Calculated properties

formula & space group & theory & result \\
\hline
SrInI$_3$ & #63 & r2SCAN+rVV10 & ρ$_{calc}$ 4.62 g/cm^3; formation energy with respect to competing phases 24 meV/atom; energy of cohesion 3.14 eV atom⁻¹ \\
NaAl(BF$_4$)F$_3$ & #146 & r²SCAN & ρ$_{calc}$ 1.87 g/cm^3; energy of cohesion 5.01 eV atom⁻¹ \\